Ge2 V2 Y1 (space group I4/mmm, no. 139) was studied in r²SCAN (remark: without LO-TO splitting), where its ω_max(Γ) equals 299 cm⁻¹. Within HSE06, LuAg2GaS4 (space group I-4) (remark: without LO-TO splitting) is found to have an ω_max(Γ) of 352 cm⁻¹.